Calculated properties

r2SCAN meta-GGA gives a (111)-oriented C15 ThMg2 surface (terminated by Th over Mg) a WF of 3.53 eV.

r2SCAN with HSE06 band edges gives a F_S center in CuAlS2 (copper aluminum disulfide) (space group #115) (in the growth that favours it most) a defect formation enthalpy with the Fermi energy at midgap of 2.21 eV.

r2SCAN+rVV10 with HSE06 band edges predicts that an As_i center in Ca2MgAs2 (space group #36) (in the growth that favours it most) (remark: further charges may be stable) has a defect formation enthalpy with the Fermi energy at midgap of 1.99 eV.

r2SCAN with HSE06 band edges predicts that interstitial O in Na2BeSiO4 (space group P21/c) has a no-phonon line energy for hole trapping by the defect in charge state -1 of 3.69 eV, a lattice relaxation energy for hole capture by the -1 charge state of 2.25 eV, a mean energy of the phonons coupled to hole capture by a centre of charge -1 of 44 meV, a lower bound to the Huang-Rhys S factor for hole capture at a centre in charge state -1 of 51.8, a classical barrier ΔE_b for non-radiative hole capture in the -1 charge state of 0.23 eV and an E_em (radiative h⁺ capture, initial charge -1) of 1.44 eV.

r2SCAN+rVV10 predicts that a (0001)-oriented Ta2O3(SeO4)2 surface (space group #166) (terminated by O over Se) has a surface energy γ of 0.27 J/m^2.

r2SCAN with HSE06 band edges gives a Li_Sr center in Sr(SCN)2 (strontium thiocyanate) (space group #15) (in equilibrium with the phases into which the crystal would decompose) (remark: further charges may be stable) a defect formation enthalpy with the Fermi energy at midgap of 0.54 eV.

HSE06 hybrid DFT predicts that the (Sn_Hf–Y_Hf) defect complex in monoclinic hafnium oxide (space group #14) has a pairing energy ((Sn_Hf–Y_Hf)^0 from Sn_Hf^0 + Y_Hf^0, energy released on pairing) of 0.25 eV, a pairing energy ((Sn_Hf–Y_Hf)^- from Sn_Hf^0 + Y_Hf^-, energy released on pairing) of 0.09 eV and a pairing energy ((Sn_Hf–Y_Hf)^3- from Sn_Hf^2- + Y_Hf^-, energy released on pairing) of -0.36 eV.

r2SCAN+rVV10 gives a (100)-oriented C24H18CuN2O8 surface (space group #2) (terminated by H (out of C2H2) over O, C, 2 H (out of CH2), a half-occupied layer of C, C (out of CH2), O, C2H (out of C2H2) and C2O) a site-projected magnetic moment of the outermost Cu atoms of 0.65 μB.

HSE06 hybrid DFT gives the (V_O–H_i) defect complex in θ-alumina (space group #12) (remark: the atom fills the vacancy) a metastable double donor level (2+/+) above E_v of 0.16 eV, a metastable double donor level (2+/+) below E_c of 6.41 eV, a metastable donor level (+/0) above E_v of 5.59 eV and a metastable donor level (+/0) below E_c of 0.98 eV.

HSE06 hybrid DFT gives Ge on Si's site next to a vacancy of N in beta-Si3N4 (space group P63/m) (remark: shallow levels aren't counted) a highest stable q of 3 e and a minimum stable charge of -3 e.

r2SCAN with HSE06 band edges gives a Ge_B center in β-tin tetraborate (site 4b at 0.12 0.67 0.45) (remark: further charges may be stable) an emission FWHM at room temperature for hole capture in charge state -1 of 0.70 eV.

HSE06 hybrid DFT predicts that a (001)-oriented monoclinic Sr2CdWO6 surface (terminated by 2 O over CdW, from the bulk band edges) has an IP of 7.20 eV.